TiGe6NbMoF24 (space group #15) was studied in r2SCAN+U+rVV10 (remark: the magnetic order is undecided), where its magnetization M equals 0.09 μB/atom.

Within r2SCAN, MgNiPt4Zn4 (space group #2) is found to have a magnetization M of 0.00 μB/atom.

Within r2SCAN, NiSc5Nb6O24 (space group #13) is found to have a magnetization M of 0.00 μB/atom.

Sr3Rh2 (space group P4/mbm) was studied in r2SCAN, where its magnetization M equals 0.07 μB/atom.

Within r2SCAN+U+rVV10, Co2MoO4(TeO3) (space group R3) (remark: the magnetic order is undecided) is found to have a magnetization M of 0.55 μB/atom.

Ba4Mo3O12(SeO3) (space group #1) was studied in r2SCAN, where its magnetization M equals 0.00 μB/atom.

TiZn16Sn15As8P24 (space group #1) was studied in r2SCANh, where its magnetization M equals 0.00 μB/atom.

PbHf6O13 (space group #2) was studied in r2SCAN, where its magnetization M equals 0.00 μB/atom.

K8Tl3Ta2O6F9 (space group #139) was studied in r2SCAN, where its magnetization M equals 0.00 μB/atom.

Within HSE06+D3, TlAl3P4S16 (space group #81) is found to have a magnetization M of 0.00 μB/atom.

Within HSE06, Rh6In3BiS4 (space group #10) is found to have a magnetization M of 0.00 μB/atom.

Within r2SCAN, ThGeO (space group #141) is found to have a magnetization M of 0.00 μB/atom.

Within r2SCANh, CdAl31As31Po (space group #160) is found to have a magnetization M of 0.00 μB/atom.

Within HSE06, MgWN2 (space group R3m) is found to have a magnetization M of 0.00 μB/atom.

Ta4NbRe5 (space group I4/mmm) was studied in r2SCAN, where its magnetization M equals 0.00 μB/atom.

AgVF6 (space group C2/m) was studied in r2SCANh, where its magnetization M equals 0.00 μB/atom.

MgIn2Se2S2 (space group #74) was studied in r2SCAN+rVV10, where its magnetization M equals 0.00 μB/atom.

Within r2SCAN, Mn2Ir3Pd2 (space group #139) is found to have a magnetization M of 0.00 μB/atom.

ordered Cd0.75Zn0.25Se (space group #215) was studied in r2SCAN+rVV10, where its magnetization M equals 0.00 μB/atom.

K2Ti2O5 (space group #55) was studied in r2SCAN, where its magnetization M equals 0.00 μB/atom.

Ti15Sn4WO40 (space group #1) was studied in r2SCANh, where its magnetization M equals 0.03 μB/atom.

Within r2SCAN+rVV10, ordered Mg0.5Hg0.5Se (space group #166) is found to have a magnetization M of 0.00 μB/atom.

Ag3NiF6 (space group #14) was studied in r2SCAN+U, where its magnetization M equals 0.10 μB/atom.

CuSiO3 (space group P-62m) was studied in r2SCAN+U+rVV10 (remark: the magnetic order is undecided), where its magnetization M equals 0.07 μB/atom.

Within HSE06, LaCuO3 (space group #221) is found to have a magnetization M of 0.00 μB/atom.

AcSn3 (space group #166) was studied in r2SCAN, where its magnetization M equals 0.00 μB/atom.

Within r2SCAN, Th2NS (space group #166) is found to have a magnetization M of 0.00 μB/atom.

Within r2SCAN+rVV10, LiGaTe2 (space group #92) is found to have a magnetization M of 0.00 μB/atom.

Within r2SCAN, BaScS2 (space group #166) is found to have a magnetization M of 0.00 μB/atom.

Within r2SCAN, Ba2LuZrHO5 (space group #107) is found to have a magnetization M of 0.00 μB/atom.

Sc9Zr10N20 (space group #166) was studied in r2SCAN, where its magnetization M equals 0.00 μB/atom.

Within r2SCAN+U, CdFe16Ge7O32 (space group #215) is found to have a magnetization M of 0.00 μB/atom.